Calculated properties

Compound  Space group  Case  Method  Remark  Result
Si  -  niobium substitutional (Nb<sub>Si</sub>), charge -1, 2 unpaired electrons, no free-carrier scattering, 1e20 defects/cm³, 300 K, relaxation-time approximation  PBEsol (partly with r²SCAN force constants) + T-matrix and Boltzmann transport  the same calculation in r2SCAN missed its lab check on dopants that give free carriers; leaves out scattering by the defect's spin or reorientation; from a small supercell, whose images affect the defect strongly  ν at 50% cumulative κ<sub>L</sub> 1.3 THz; Λ<sub>ph</sub> at 50% cumulative κ<sub>ph</sub> 980 nm
alpha-quartz O<sub>2</sub>Si  No. 154  gallium–nitrogen defect pair (Ga<sub>Si</sub>–N<sub>O</sub>), charge 0, spin 1, about C1 symmetry, nucleus: Si with 3 O at 1.59 Å and 1 N at 1.77 Å, 1.77 Å from the atom with the most spin  PBEsol on HSE06 geometries  the isotropic part lacks core polarization  ²⁹Si isotropic hyperfine coupling constant 26.0 MHz; ²⁹Si anisotropic hyperfine parameter b (with A∥ = a + 2b) -0.74 MHz
splitting of an adsorbed CCCC molecule into 2 C2 adspecies on Al/Rh-terminated RhAl(110)  -  -  rev-vdW-DF2  this method missed its lab check  E<sub>a</sub> from the adsorbed reactant 1.29 eV
one H atom captured in an O vacancy in a-InGaZnO_x (In:Ga:Zn = 2:1:2)  -  Fermi level at the conduction band minimum, against ½O2 and ½H2  HSE06 (relaxed in HSE06)  a learned potential made the glass; not checked against measurements; some of its traps are shallow in r2SCAN, and may ionise in a larger cell  site-to-site standard deviation of the formation energy in charge state -1 0.49 eV
gas-phase reaction RhCl3 + SiH4 → RhHCl2 + SiH3Cl  -  -  transition-state theory on CCSD(T)//PBE0-D3(BJ)  not checked against measurements; a ground state's spin is unsure; the reactants first form a complex; the products need a change of spin; a lower saddle may have been missed; oxidative addition wasn't searched; at the collision or kT/h limit  log10 of the rate per molecule in s⁻¹ at a co-reactant partial pressure of 100 Pa and 300 °C 6.8; log10 of the rate per molecule in s⁻¹ at a co-reactant partial pressure of 100 Pa and 400 °C 6.8
theta-Al<sub>2</sub>O<sub>3</sub>  No. 12  magnesium–vacancy defect pair (Mg<sub>Al</sub>–V<sub>Al</sub>), in the lowest form on its migration path  GGA-PBEsol  a rival form or path lies close; the pair may not be bound; not checked against measurements  relaxation volume at charge -4, Fermi level at the top of the valence band 4.9 Å3; defect relaxation volume in charge state -4 at E<sub>F</sub> = E<sub>CBM</sub> -23.9 Å3
the gas-phase reaction GeMe(OH)3 → GeMe(OH)2 + OH  -  -  r²SCAN-D4//PBE0-D3(BJ)  not checked against measurements  bond dissociation enthalpy, ΔH_298 426.2 kJ mol⁻¹
CSi  No. 186  substitutional S on the C site at the C-core 90° Shockley partial in the basal plane, 4H polytype, Burgers vector 1/3⟨1-100⟩, line along ⟨11-20⟩, glide plane (0001), core structure: glide set, with the double-period reconstruction, one defect per 12.3 Å of line  HSE06 on r²SCAN geometries  the same calculation in r2SCAN missed its lab check in Si; the clean core has a lower form, which was corrected for  E<sub>b</sub> to the dislocation (E<sub>b</sub> > 0 attractive), E<sub>F</sub> at midgap, q<sub>core</sub> = +1, q<sub>bulk</sub> = +2 1.31 eV; E<sub>b</sub> to the dislocation (q = +2, E<sub>b</sub> > 0 attractive) 0.97 eV; E<sub>b</sub> to the dislocation (q = +1, E<sub>b</sub> > 0 attractive) 2.33 eV; E<sub>b</sub> to the dislocation (q = 0, E<sub>b</sub> > 0 attractive) 3.23 eV
the gas-phase reaction Nb(O)Me3 → Nb(O)Me2 + Me  -  -  PBE0-D3(BJ)  not checked against measurements; a structure keeps a stray imaginary mode  bond dissociation enthalpy, ΔH_298 297.1 kJ mol⁻¹; entropy change of the reaction at 298 K and 1 bar 147 J/(mol K)
fcc Cu(100) with a single Al adatom per supercell  -  102 Å² surface cell  r²SCAN + Boltzmann transport  this method missed its lab check  non-specularity 1 − p of electron scattering (0 if specular) 0.338; resistivity size-effect coefficient per surface, Δρ × t, thick-film limit 3.85 μΩ cm nm; cross section for diffuse scattering per defect 33.9 Å²; ρt (defective) − ρt (clean), scaled to an areal defect density of 1 nm⁻² 3.87 μΩ cm nm
orthorhombic Pca2_1 ZrO<sub>2</sub> doped with Ge on 3.12% of the cation sites, with uncompensated vacancies on 3.12% of the O sites  -  stress-free, one quasi-random Zr31GeO62 cell, single domain, axis 1 the long one and 3 along the polarization as counted from fluorite  GGA-PBEsol  not checked against measurements  C11 336 GPa; C22 338 GPa; C33 327 GPa; C23 114 GPa; C13 104 GPa; C12 135 GPa
gaseous GeFI  -  name: fluoroiodogermylene  ωB97M-V//ωB97X-D3(BJ)  -  I 5p contribution to the hole orbital after ionisation without geometry relaxation 82 %; Ge 4s contribution to the hole orbital after ionisation without geometry relaxation 7 %; Ge 4p contribution to the hole orbital after ionisation without geometry relaxation 7 %; rms radius of the hole orbital for vertical ionization 1.8 angstrom